First-principles data

r2SCAN+rVV10 with HSE06 band edges gives a Dy_Cd center in Cd3SeS2 [#43] (16b (0.0 0.25 0), allowed μ_i giving the lowest defect E_form) a formation energy in the +1 charge state with the Fermi level at the valence band maximum of -0.52 eV and a formation energy in the 0 charge state with the Fermi level at the valence band maximum of 1.35 eV.
r2SCAN with HSE06 band edges gives a F_O center in M'-YTaO4 (Wyckoff position 4g (0.25, 0.08, 0.6)) (remark: further charges may be stable) a zero-phonon transition energy for hole capture by the q = 0 defect of 4.45 eV, a reorganization energy for hole capture by the q = 0 defect of 0.93 eV, an avg. phonon energy (h⁺ capture at q = 0) of 76 meV, a lower-bound estimate of the Huang–Rhys parameter S for hole trapping in charge state 0 of 12.3, a classical barrier height E_b for nonradiative h⁺ capture at q = 0 of 3.33 eV and a photoluminescence peak energy for radiative recombination of a valence-band hole with the defect in charge state 0 of 3.52 eV.
hybrid DFT (HSE06) predicts that LaAuO3(010) surface [#57] (LaO2 termination above Au, from the bulk band edges) has an EA of 2.6 eV.
r2SCAN with HSE06 band edges gives a N_O center in LaSb5O12 [#166] (Wyckoff position 18h (0.13, 0.87, 0.72)) a ZPL (e⁻ capture at q = 0) of 2.61 eV, a reorganization energy for electron capture by the q = 0 defect of 0.96 eV, an avg. phonon energy (e⁻ capture at q = 0) of 51 meV, a lower bound to the Huang-Rhys S factor for electron capture at a centre in charge state 0 of 18.9, a classical barrier for nonradiative electron capture in the 0 charge state of 0.72 eV and a peak photon energy emitted if electron capture by the 0 charge state is radiative of 1.65 eV.
hybrid DFT (HSE06) gives a nearest-neighbor Mg_Si–Cu_i pair in low quartz (SiO2) (remark: the host may rearrange around Mg_Si–Cu_i(-3); Mg_Si–Cu_i(-3) may not be converged; Mg_Si–Cu_i can rearrange into a lower defect; the host may rearrange around Cu_i(-1)) an E_b for Fermi energy at the conduction band edge (positive if bound) of -0.42 eV.
hybrid DFT (HSE06) gives SrMg2Bi2(0001) surface [#164] (Mg termination above Bi, from the bulk band edges) an EA of 2.8 eV.
PBE0 gives a nearest-neighbor Vac_O–Vac_Zn pair in ZnO (remark: at or just beyond a band edge in HSE06) a transition level (2-/0) above E_v of 2.97 eV and a transition level (2-/0) below E_c of 0.24 eV.
DFT (r2SCAN) gives BiScWO6(0001) surface [#163] (half a plane of Bi termination above 3 O) a surface energy σ of 0.4 J/m^2.
hybrid DFT (HSE06) predicts that O vacancy in ZrSiO4 [I41/amd] (remark: another spin is within 0.1 eV) has a spin magnetic moment in the -2 charge state of 0 μ_B.
hybrid DFT (HSE06) predicts that FeIn(BO3)2(2-1-16) surface [#148] (O termination above B, O, O, O, FeIn and O, from the bulk band edges) has an E_vac − E_VBM of 7.8 eV.
r2SCAN+U gives Zn2Ni11O13(011) surface [#71] (half a plane of O termination above Ni, O, Ni, O, Ni, O, Zn, O, Ni, O, Ni, O, Ni, O and Ni, from the bulk band edges) an EA of 2.4 eV.
DFT (r2SCAN) gives Y4Ni3Al(011) surface [#25] (Y termination above Y and Ni and, on the other side, Ni termination above Al) an average surface energy of 1.45 J/m^2 and an azimuthally averaged mean surface stress (tensile > 0) of 1.0 N/m.
r2SCAN+rVV10 with HSE06 band edges predicts that a F_Te center in ordered CdTe0.75S0.25 [#31] (2a site at (0, 0.16, 0.62)) has a zero-phonon transition energy for hole capture by the q = -1 defect of 0.92 eV, a reorganization energy for hole capture by the q = -1 defect of 0.45 eV, an avg. phonon energy (h⁺ capture at q = -1) of 16 meV, a lower-bound estimate of the Huang–Rhys parameter S for hole trapping in charge state -1 of 28.6, a classical barrier height E_b for nonradiative h⁺ capture at q = -1 of 0.13 eV and a photoluminescence peak energy for radiative recombination of a valence-band hole with the defect in charge state -1 of 0.48 eV.
DFT (r2SCAN) predicts that alpha-NaFeO2-type SrHfN2(21-34) surface (SrHfN2 termination above SrHfN2, from the bulk band edges) has an EA of 2.3 eV.
DFT (r2SCAN) predicts that Y6PdZn5(001) surface [#71] (Y2Zn2 termination above Y2PdZn) has a WF of 3.6 eV.
r2SCAN+rVV10 gives Ag2GeTe3(110) surface [#36] (GeTe2 termination above Ag, from the bulk band edges) an E_vac − E_VBM of 5.1 eV.